Crystal	Space group	System	Functional	Remark	Result
beta-Ga<sub>2</sub>O<sub>3</sub>	-	carbon substitutional on oxygen paired with an iron substitutional on gallium (C<sub>O</sub>–Fe<sub>Ga</sub>), charge +3, spin 2, on the Ga site with 6 O at a mean 2.00 Å and the O site with 3 Ga at a mean 1.87 Å, about Cs symmetry, nucleus: O with 3 Ga at 1.87 to 2.09 Å and 1 Fe at 2.15 Å, 2.15 Å from the atom with the most spin	PBEsol on HSE06 geometries	-	isotropic ¹⁷O hyperfine coupling a -12.0 MHz; axial ¹⁷O hyperfine coupling b (A∥ = a + 2b) -3.31 MHz; quadrupole coupling eQVzz/h of ¹⁷O 2.99 MHz; net spin on the atom (in its Voronoi cell) 0.083 electrons
MgO	-	lithium substitutional on magnesium paired with a titanium substitutional on magnesium (Li<sub>Mg</sub>–Ti<sub>Mg</sub>), charge 0, spin 1/2, about Cs symmetry, nucleus: O with 1 Ti at 2.07 Å and 5 Mg at 2.12 to 2.20 Å, 2.07 Å from the atom with the most spin	HSE06	-	isotropic ¹⁷O hyperfine coupling a 1.66 MHz; axial ¹⁷O hyperfine coupling b (A∥ = a + 2b) -0.27 MHz; quadrupole coupling eQVzz/h of ¹⁷O -0.42 MHz; field-gradient asymmetry η 0.52; net spin on the atom (in its Voronoi cell) -0.004 electrons; net p spin on the atom (in its PAW sphere) -0.007 electrons
α-Al2O3	R-3c	Ca on Al's site next to Zn on Al's site, charge -1, spin 1/2, about C1 symmetry, nucleus: O with 3 Al at 1.85 to 1.97 Å, with the most spin	HSE06	-	isotropic ¹⁷O hyperfine coupling a -65.0 MHz; axial ¹⁷O hyperfine coupling b (A∥ = a + 2b) -80.9 MHz; quadrupole coupling eQVzz/h of ¹⁷O -7.65 MHz; field-gradient asymmetry η 0.34; net spin on the atom (in its Voronoi cell) 0.491 electrons; net s spin on the atom (in its PAW sphere) 0.012 electrons
monoclinic HfO2	P21/c	Mg on Hf's site next to interstitial Li, charge 0, spin 1/2, about C1 symmetry, nucleus: O with 1 Li at 2.18 Å, 2 Hf at 2.18 to 2.25 Å and 1 Mg at 2.26 Å, with the most spin	PBEsol on HSE06 geometries	this charge is never the stable one	isotropic ¹⁷O hyperfine coupling a -19.3 MHz; axial ¹⁷O hyperfine coupling b (A∥ = a + 2b) -78.2 MHz; quadrupole coupling eQVzz/h of ¹⁷O -8.55 MHz; net spin on the atom (in its Voronoi cell) 0.533 electrons
HfZrO<sub>4</sub>	Pc	fluorine substitutional on oxygen paired with a fluorine substitutional on oxygen (F<sub>O</sub>–F<sub>O</sub>), polar orthorhombic phase, Hf and Zr in alternate (001) planes, charge -1, spin 1/2, on the O site with 1 Hf and 2 Zr at a mean 2.11 Å and the O site with 1 Hf and 2 Zr at a mean 2.11 Å, about C1 symmetry, nucleus: O with 2 Hf at 2.04 to 2.07 Å and 2 Zr at 2.18 to 2.83 Å, 2.18 Å from the atom with the most spin	PBEsol on HSE06 geometries	this charge is never the stable one	isotropic ¹⁷O hyperfine coupling a -5.37 MHz; axial ¹⁷O hyperfine coupling b (A∥ = a + 2b) -5.59 MHz; quadrupole coupling eQVzz/h of ¹⁷O 1.54 MHz; net spin on the atom (in its Voronoi cell) 0.070 electrons
cubic Y<sub>2</sub>O<sub>3</sub>	Ia-3	nitrogen substitutional on oxygen paired with hydrogen in an interstitial position (N<sub>O</sub>–H<sub>i</sub>), charge +1, spin 1/2, about C1 symmetry, nucleus: O with 4 Y at 2.17 to 2.35 Å, 4.6 Å from the atom with the most spin	HSE06	this charge is never the stable one	isotropic ¹⁷O hyperfine coupling a -2.32 MHz; axial ¹⁷O hyperfine coupling b (A∥ = a + 2b) -2.06 MHz; quadrupole coupling eQVzz/h of ¹⁷O -0.76 MHz; field-gradient asymmetry η 0.71; net spin on the atom (in its Voronoi cell) 0.011 electrons; net p spin on the atom (in its PAW sphere) 0.010 electrons
baddeleyite (ZrO<sub>2</sub>)	-	nitrogen substitutional on oxygen paired with a titanium substitutional on zirconium (N<sub>O</sub>–Ti<sub>Zr</sub>), charge 0, spin 1/2, on the O site with 3 Zr at a mean 2.09 Å, about C1 symmetry, nucleus: O with 3 Zr at 2.05 to 2.16 Å, 2.83 Å from the atom with the most spin	DD-PBE0 on HSE06 geometries	this charge is never the stable one	isotropic ¹⁷O hyperfine coupling a -4.92 MHz; axial ¹⁷O hyperfine coupling b (A∥ = a + 2b) -3.92 MHz; quadrupole coupling eQVzz/h of ¹⁷O -0.55 MHz; net spin on the atom (in its Voronoi cell) 0.023 electrons
hafnon (HfSiO<sub>4</sub>)	-	phosphorus substitutional on silicon paired with a titanium substitutional on hafnium (P<sub>Si</sub>–Ti<sub>Hf</sub>), charge -3, spin 1, about C1 symmetry, nucleus: O with 1 P at 1.56 Å and 1 Hf at 2.05 Å, 2.83 Å from the atom with the most spin	PBEsol on HSE06 geometries	-	isotropic ¹⁷O hyperfine coupling a -15.1 MHz; axial ¹⁷O hyperfine coupling b (A∥ = a + 2b) -2.24 MHz; quadrupole coupling eQVzz/h of ¹⁷O -5.42 MHz; net spin on the atom (in its Voronoi cell) 0.039 electrons
anatase (TiO<sub>2</sub>)	-	nickel substitutional on titanium (Ni<sub>Ti</sub>), charge +1, spin 1/2, about Cs symmetry, nucleus: O with 1 Ni at 1.84 Å and 2 Ti at 2.17 to 2.39 Å, with the most spin	r2SCAN on HSE06 geometries	a lower, rearranged state exists; in a test radical the isotropic part was over 25% off the all-electron value	isotropic ¹⁷O hyperfine coupling a -108 MHz; axial ¹⁷O hyperfine coupling b (A∥ = a + 2b) -126 MHz
α-quartz SiO<sub>2</sub>	P3<sub>2</sub>21	boron substitutional on silicon paired with lithium in an interstitial position (B<sub>Si</sub>–Li<sub>i</sub>), charge -1, spin 1/2, about C1 symmetry, nucleus: O with 2 Si at 1.60 to 1.75 Å and 1 Li at 2.09 Å, 1.75 Å from the atom with the most spin	r2SCAN on HSE06 geometries	this charge is never the stable one; in a test radical the isotropic part was over 25% off the all-electron value	isotropic ¹⁷O hyperfine coupling a -209 MHz; axial ¹⁷O hyperfine coupling b (A∥ = a + 2b) -14.5 MHz
tetragonal ZrSiO<sub>4</sub>	I4<sub>1</sub>/amd	aluminum substitutional on silicon paired with a fluorine substitutional on oxygen (Al<sub>Si</sub>–F<sub>O</sub>), charge -1, spin 1/2, about Cs symmetry, nucleus: O with 1 Si at 1.62 Å and 2 Zr at 2.15 to 2.34 Å, 2.34 Å from the atom with the most spin	DD-PBE0 on HSE06 geometries	-	isotropic ¹⁷O hyperfine coupling a 1.40 MHz; axial ¹⁷O hyperfine coupling b (A∥ = a + 2b) -0.64 MHz; quadrupole coupling eQVzz/h of ¹⁷O -3.14 MHz; net spin on the atom (in its Voronoi cell) 0.010 electrons
α-quartz GeO<sub>2</sub>	-	fluorine substitutional on oxygen paired with a fluorine substitutional on oxygen (F<sub>O</sub>–F<sub>O</sub>), charge -1, spin 1/2, about C1 symmetry, nucleus: O with 2 Ge at 1.72 to 1.81 Å, 3.96 Å from the atom with the most spin	DD-PBE0 on HSE06 geometries	this charge is never the stable one	isotropic ¹⁷O hyperfine coupling a -99.6 MHz; axial ¹⁷O hyperfine coupling b (A∥ = a + 2b) -8.64 MHz; quadrupole coupling eQVzz/h of ¹⁷O -7.66 MHz; net spin on the atom (in its Voronoi cell) 0.060 electrons